Computed values

formula	space group	system	method	remark	electron work function [eV]
Nb2TiN3(11-20) surface	P-6m2	film 8.7 angstroms in thickness	HSE06	-	3.9
CrW(001) surface	P4/nmm	film 12.0 angstroms in thickness	r2SCAN+rVV10	-	4.4
AuPdTi(110) surface	I4mm	film 9.4 angstroms in thickness	PBEsol	-	4.7
BaMnN3	Cmcm	(100) surface, 8.3 Å film	PBEsol	-	3.8
AgMo6(010) surface	Fmmm	film 6.6 angstroms in thickness	BEEF-vdW	-	4.9
Ir5Mo4Mg(110) surface	P4/mmm	film 7.8 angstroms in thickness	PBEsol	-	4.7
Pt2RuSc3	-	(10-10)-oriented film, ≈12-Å-thick layer, film plane {211} in the underlying cubic frame, outermost Pt exchanged for Cu	PBEsol	-	3.5
Pd3K2Te4(110) surface	Fmmm	film 11.4 angstroms in thickness	HSE06	-	4.4
Al2Zn3Pd2(001) surface	C2/m	film 12.6 angstroms in thickness	BLYP	-	4.0
MoTa2Ge2Si4(001) surface	C2	film 19.8 angstroms in thickness	r2SCAN+SOC	-	4.2
Ga2InAu4(10-11) surface	R-3m	film 7.3 angstroms in thickness	HSE06	-	4.5
CuIrTi4	-	(110)-oriented film, t ≈ 8 Å, outermost Cu atoms replaced with Au	HSE06	doubtful	4.2
B2 CoZr(110) surface	Pm-3m	film 11.1 angstroms in thickness	PBEsol	not the ground state	3.8
SnVHf2Se8	P2/m	2D sheet, 1 layer thick	GAM	not the ground state	5.6
In2IrLa(001) surface	Cmcm	film 16.3 angstroms in thickness	r2SCAN	-	3.9
IrNi2Sb6	P-31m	(11-20) surface, 9.9 Å film	r2SCAN	-	4.7
MgLaPd2	R-3m	(11-20) surface, 9.0 Å film	r2SCAN+rVV10	-	3.6
MnRaSbF(100) surface	P4/nmm	film 9.0 angstroms in thickness	r2SCAN	not the ground state	2.5
Al4Cu(10-11) surface	R-3m	film 7.3 angstroms in thickness	PBEsol	-	4.3
MgAgZn2	I-4m2	(100) surface, 4.1 Å film	r2SCAN+D3(BJ)	-	3.8
CoMg4(001) surface	C2/c	film 11.7 angstroms in thickness	PBEsol	-	3.3
In3Zn2(100) surface	P4/mbm	film 3.6 angstroms in thickness	LDA	-	3.8
Pt3PdGe2(110) surface	Pmc2_1	film 9.9 angstroms in thickness	r2SCAN	-	4.9
SrMgPd2Ga	I-4m2	(100) surface, 6.3 Å film	HISS+SOC	-	3.6